formula & space group & system & method & remark & E_surf [J/m²] \\
\hline
Ga6MnNd2 & Fm-3m & (311) surface plane & DFT (r2SCAN) & - & 1.27 \\
MgAg2SiSe3S & Cm & (11-1) surface plane & DFT (r2SCAN) & perhaps lowered by a distortion & 0.39 \\
BiZr5 & R32 & (0001) surface plane & DFT (r2SCAN) & - & 1.40 \\
In2ZnY3 & P4/mmm & (103) surface plane & DFT (PBEsol) & - & 1.11 \\
Pd6FeTa & P4/mmm & (112) surface plane & DFT (r2SCAN) & - & 1.77 \\
V2TiC3 & C2/m & (131) surface plane & DFT (r2SCAN) & - & 1.47 \\
SnZnCa & P6_3/mmc & (0001) surface plane & DFT (r2SCAN) & - & 0.79 \\
Co9Si4B2 & I-42m & (321) surface plane & DFT (r2SCAN) & - & 2.45 \\
huntite (CaMg3C4O12) & - & (01-12) surface plane & r²SCAN+rVV10 & - & 0.95 \\
natroxalate (Na2C2O4) & - & (100) surface plane & DFT (r2SCAN) & - & 0.35 \\
Cd2Pb2As3P & C2 & (31-1) surface & r²SCAN+rVV10 & - & 0.51 \\
FeNb4P & I422 & (310) surface plane & DFT (r2SCAN) & - & 2.56 \\
Co5B16 & Pmma & (001) surface, no spin & DFT (r2SCAN) & - & 2.62 \\
AlAsO4 & I4_1md & (110) surface plane & DFT (r2SCAN) & - & 1.09 \\
SbSiSe & C2/m & (100) surface plane & r²SCAN+rVV10 & - & 0.17 \\
CaSrP2 & P-62m & (11-20) surface plane & r²SCAN+rVV10 & - & 0.89 \\
NiRh3 & I4/mmm & (111) surface & DFT (r2SCAN) & - & 2.38 \\
La2PtGe3 & P6/mmm & (30-31) surface & DFT (r2SCAN) & - & 1.08 \\
CdPbF6 & R-3 & (0001) surface plane & DFT (r2SCAN) & - & 0.46 \\
Al3IrZr2 & P6_3/mmc & (10-10) surface plane & DFT (r2SCAN) & - & 1.69 \\
GaNi5As & P4/mmm & (001) surface plane, spin-restricted & DFT (r2SCAN) & - & 1.79 \\
BiAgCa & P6_3mc & (10-13) surface plane & DFT (r2SCAN) & - & 0.67 \\
Na2Mo2O7 & Cmce & (111) surface & DFT (r2SCAN) & - & 0.53 \\
Ba2O5S & C2/m & (310) surface plane & DFT (r2SCAN) & - & 0.37 \\